Simulation summary

Within transition-state theory on RPBE//r2SCAN+rVV10, the etch step (*CH2)2(*O)SiF + H(g) → (*CH2)(*O)SiHF + *CH2• (H• breaking the Si-C back bond, from the Si side; CH2 in place of two of the site's O neighbours) on α-cristobalite SiO2(101) with 4.9 ≡Si-OH per nm² (one OH per surface Si bearing it) (1.63 nm^2 surface supercell) (remark: r2SCAN+rVV10 missed its lab check on barriers; semilocal DFT tends to lower or remove radicals' barriers) is found to have a log10 of the rate of crossing the barrier in s⁻¹ (from the gas at 1 Torr, per free site, 25 °C) of -9.2, a log10 of the rate of crossing the barrier in s⁻¹ (from the gas at 1 Torr, per free site, 250 °C) of -3.3 and a log10 of the rate of crossing the barrier in s⁻¹ (from the gas at 1 Torr, per free site, 600 °C) of -0.2.
An O atom (neighbours Zn at 1.97 Å (which has 4 O), In at 2.10 Å (5 O), In at 2.29 Å (7 O), In at 2.34 Å (6 O); 2.83 Å from the defect) at interstitial H (charge -1; as H on metal; nearest metals Ga at 1.6 Å, In at 2.2 Å, Ga at 3.0 Å, Zn at 3.0 Å and Ga at 3.3 Å) in amorphous In-Ga-Zn oxide (In:Ga:Zn = 2:3:1) was studied in HSE06 on r2SCAN geometries (remark: such values missed their lab check; a learned potential made the glass; usually not the lowest form at this charge; includes a lasting rearrangement of the glass), where its quadrupole coupling C_Q of ¹⁷O equals 3.97 MHz and its field-gradient asymmetry η equals 0.27.
Within r²SCAN, Sn replacing Hf (Sn(Hf)) in baddeleyite-type hafnium oxide (overall spin moment 0 μB when the defect charge is 0, 1 μB when it is -1) (remark: one charge is never the lowest (negative U); the host also self-traps holes; from an extrapolated curve; such barriers missed their lab check, and real ones can be far lower) is found to have a Marcus capture barrier (hole capture at charge -1) of 2.07 eV.
Ba replacing Ga (Ba(Ga)) in monoclinic gallium oxide (4i Wyckoff site, 4 O neighbours, mean distance 1.85 Å) was studied in r2SCAN with HSE06 band edges + a polaron self-interaction correction (remark: this method missed its lab check on levels), where its zero phonon line (electron capture at charge 0) equals 2.40 eV, its relaxation energy (electron capture at charge 0) equals 1.26 eV, its mean phonon energy (electron capture at charge 0) equals 59 meV, its lower bound on the Huang Rhys factor (electron capture at charge 0) equals 21.2, its classical barrier to nonradiative capture (electron capture at charge 0) equals 0.26 eV and its emission width at 300 K (electron capture at charge 0) equals 0.71 eV.
Within ωB97M-V//ωB97X-D3(BJ), the gas-phase dissociative electron attachment e⁻ + InMe2(SH) → InMe(SH)⁻ + CH3 (remark: not checked against measurements) is found to have a thermochemical threshold energy at 0 K of 0.81 eV.
The etch step *GeF2 + HF(g) → *GeF2-F + H (on 1 O) (HF splitting its H-F bond) on fluorinated rutile GeO2(110), with 5.6 terminal F and 5.6 bridging F per nm² (at a site with one Ge that starts bonded to O at 1.84, O at 1.84, O at 1.86, O at 1.86, F at 1.92 and F at 1.92 Å, 1.07 nm² cell) was studied in HSE06-D3(BJ)//r2SCAN+rVV10 (remark: other bonds change too; sensitive to the slab's thickness), where its computed gap of the thin slab with its surface states (at the transition state) equals 4.10 eV.
the cleavage of the Ge–O bond by HF in water for the Ge(OH)2F-OGe(OH)3 cluster model of GeO2 (with 3 extra explicit water molecules and 1 M etchant, via an associative route) was studied in ωB97M-V/C-PCM//B3LYP-D4 (remark: this method missed its lab check), where its Gibbs energy barrier at 25 °C (largest rise from the reactants or any minimum reached first) equals 24.9 kJ/mol and its log10 of the Eyring rate per bond in s⁻¹ (25 °C, 1 mol/L of etchant) equals 8.4.
Within r2SCAN-D4//ωB97X-D3(BJ), the gas-phase dissociative ionization e⁻ + As(SiMe3)Cl2 → As(SiMe3)Cl⁺ (rearranged) + Cl + 2 e⁻ (remark: not checked against measurements) is found to have a thermochemical threshold energy at 0 K of 11.08 eV.
An In atom (neighbours O at 2.08, 2.10, 2.13, 2.23 and 2.25 Å; nearest metal Ga at 3.21 Å; 2.32 Å from the defect) at an O vacancy (charge +1; the missing O was bonded to 3 In; nearest metals In at 1.8 Å, In at 2.3 Å, In at 2.4 Å, Ga at 2.9 Å and Ga at 3.5 Å) in InGaZnO4 (amorphous, quench rate = 3 K/ps) was studied in r²SCAN (remark: not checked against measurements; a learned potential made the glass; it may ionize in a larger cell; this method's Ga and In couplings were 30 to 70% too small in two measured radicals; the isotropic part lacks core polarization; this form is never the stable one in HSE06), where its isotropic ¹¹⁵In hyperfine coupling equals 312 MHz, its principal ¹¹⁵In hyperfine value (smallest in size) equals 302 MHz, its principal ¹¹⁵In hyperfine value (middle in size) equals 304 MHz and its principal ¹¹⁵In hyperfine value (largest in size) equals 331 MHz.
the gas-phase reaction CH3CH(CH3)CHC(CH3)CH3 → Hdmpd + H2 (Hdmpd: 2,4-dimethyl-1,3-pentadiene) was studied in transition-state theory on PBE0-D3(BJ) with Lindemann falloff (remark: the same calculation in ωB97M-V missed its lab check on main-group rates), where its log10 of the rate constant in s⁻¹ (300 °C, in 100 Pa of N2) equals -10.5.
Sb replacing B (Sb(B)) in cubic boron arsenide in F-43m (neutral defects, 1 × 10²⁰ cm⁻³, 300 K, RTA) was studied in HSE06 (partly with r2SCAN force constants) + T-matrix and Boltzmann transport (remark: the same calculation in r2SCAN missed its lab check; rough, as its electronic state depends on the k-points; rough, as an atom is too loosely held to be harmonic; the force constants are rough), where its phonon frequency (below which 50% of the heat is carried) equals 4.7 THz and its phonon mean free path (below which 50% of the heat is carried) equals 95 nm.
The Si primary knock-on atom (PKA) in cubic silicon in Fd-3m (primary knock-on atom with 4 bonds to Si, given 18.8 eV of kinetic energy along [-0.49 -1 -0.87], 56° from head-on with a bonded neighbor, aimed 1.4 Å wide of the Si atom 3.6 Å ahead, one 144-atom simulation at 0 K) was studied in r2SCAN molecular dynamics, where its kinetic energy of the struck atom (at 3.99 fs) equals 17.80 eV, its kinetic energy of the struck atom (at 5 fs) equals 17.36 eV, its kinetic energy of the struck atom (at 8.14 fs) equals 15.98 eV, its kinetic energy of the struck atom (at 11.4 fs) equals 14.88 eV, its kinetic energy of the struck atom (at 17.07 fs) equals 13.46 eV and its kinetic energy of the struck atom (at 24.42 fs) equals 10.44 eV.
(cyclopentadienyl)tris(dimethylamido)hafnium adsorbed on a full inhibitor layer of butylamine (bound by BuNH2 → C4H10N* + ½ H2; 6.1 per nm²) on bare (111) face of copper (1.48 nm² slab cell, gas phase at 10 Pa) was studied in transition-state theory on optB88-vdW//r2SCAN+rVV10 (remark: not checked against measurements; with estimated vibrations), where its log10 of the equilibrium fractional coverage by the intact molecule, ignoring reactions (250 °C) equals -9.7.
AlCl3 adsorbed on hydroxylated wurtzite ZnO(0001) with 5.6 bridging OH per nm² (intact molecule, surface coverage 0.92 nm^-2) was studied in rev-vdW-DF2//r2SCAN+rVV10 (remark: not checked against measurements; partly dissociated, with a bond stretched by over 18%; the slab has an unscreened polarization field; counts from the monomer, though the vapour can be largely dimers; at best metastable, as a reacted form is lower in r2SCAN+rVV10; a bond of the surface opens), where its adsorption energy (negative if bound) equals -3.51 eV.
the aqueous cleavage of the In-O bond of [In(OH)3-OSi(OH)3]⁻ (a cluster model of a silicate of In) by HF (3 further explicit waters, etchant at 1 mol/L, a path on which the metal first binds the new group) was studied in ωB97M-V/SMD//B3LYP-D4 (remark: this method missed its lab check; includes the metal's uptake of water; the metal may hold too few waters; forms with a further bridge, which can be much lower, were left out), where its Gibbs energy of the product complex relative to the separated reactants (25 °C) equals -12.2 kJ/mol.
an isolated neutral Cl–Ar atom pair (state: lowest found, ratio: interaction energy / unscreened nuclear repulsion energy) was studied in scalar-relativistic r2SCAN (remark: not checked against measurements), where its screening function (0.15 Å apart) equals 0.366, its screening function (0.2 Å apart) equals 0.281, its screening function (0.25 Å apart) equals 0.223, its screening function (0.3 Å apart) equals 0.185, its screening function (0.35 Å apart) equals 0.151 and its screening function (0.4 Å apart) equals 0.122.
Within r²SCAN, an In atom (bonded to 5 O and 1 H; to 6 O without the defect; 2.27 Å from the defect) at an O vacancy holding one H (charge -1; as H on metal; the missing O was bonded to 3 In and 1 Zn; nearest metals In at 2.2 Å, In at 2.2 Å, Zn at 2.3 Å, In at 2.3 Å and Ga at 3.2 Å) in amorphous In-Ga-Zn oxide (In:Ga:Zn = 4:2:3) (remark: not checked against measurements; a learned potential made the glass; it may ionize in a larger cell; metals trap two of the electrons, and in HSE06 such forms are almost never as stable as charge +1; without the cell's charged background, about 0.2 eV higher per unit of positive charge; with the core hole its sign may differ) is found to have an initial-state In 1s binding-energy shift (relative to its element's mean in the defect-free film) of -0.03 eV and an initial-state In 1s binding-energy shift (relative to the same atom without the defect) of 0.28 eV.
Bi(OtBu)3 adsorbed on hydroxylated α-Al2O3(0001), with 15.3 bridging OH per nm² (intact molecule, surface coverage 0.73 nm^-2) was studied in r2SCAN+rVV10, where its shortest bond from adsorbate Bi to surface O equals 2.61 Å, its shortest hydrogen bond (O-H···O, from the surface's H to the acceptor) equals 1.70 Å and its largest change in Bi-O bond length on adsorption equals 0.092 Å.
Ca on Mo's site in 2H-MoS2 in P63/mmc was studied in HSE06 (remark: the carriers may be the host's own), where its zero phonon line (hole capture at charge -2) equals 0.79 eV, its relaxation energy (hole capture at charge -2) equals 0.04 eV, its emission peak if radiative (hole capture at charge -2) equals 0.75 eV and its emission width at 300 K (hole capture at charge -2) equals 0.11 eV.
A surface Si atom (bonded to H, 2 Si and 4 Ti; level with the adsorbate-free surface's top heavy atom) beside reacted PH3 (split into PH2 (on Si and Ti) and H (on Si and Ti)) on clean (001)-oriented C54 TiSi2 surface (θ = 0.64 nm⁻²) was studied in r2SCAN on r2SCAN+rVV10 geometries (remark: the thin slab distorts; the surface is metastable, as it has a lower form; other products may be lower), where its Bader charge of Si (ground state) equals -0.04 e and its Bader charge of Si (with the core hole, counting its charge) equals -0.71 e.
Al(CH3)Br on Mo(110) was studied in rev-vdW-DF2 (remark: a bond is so stretched that an adsorbate may be little more than its pieces; some starts fell apart, so it may be short-lived), where its net Bader charge on the adsorbate equals -0.06 e, its work function change on adsorption (one adsorbate per 1.12 nm²) equals -0.27 eV and its highest harmonic wavenumber of the adsorbate equals 3020 cm-1.
The vacancy-H pair (V(Ge)–H(i)) in diamond-cubic germanium (experimental lattice constants, q = -3, C_3v point group) was studied in PBEsol (remark: the cell may be too small), where its bond length H-Ge (at the defect, 64-site cell, one k-point) equals 1.574 Å.
RuOF adsorbed on Ru(0001) precovered with 5.9 I per nm² (1.02 nm² cell) was studied in r2SCAN+rVV10//rev-vdW-DF2 (remark: the same calculation in rev-vdW-DF2 missed its lab check on clean surfaces; may be bound too weakly, as this method favours another spin), where its adsorption energy (negative if bound) equals -4.26 eV and its change in adsorption energy from the clean surface (positive if weaker) equals 1.03 eV.
Within RPBE//r2SCAN+rVV10, the reaction La* + 3 F* + 2 SiBr4(g) → La vacancy + LaFBr2(g) + 2 SiFBr3(g) at a top La atom (originally bonded to 9 F) on (0001)-oriented LaF3 surface (1.33 nm^2 surface supercell) (remark: r2SCAN+rVV10 missed its lab check on which materials etch) is found to have an overall reaction energy per atom removed of 2.19 eV.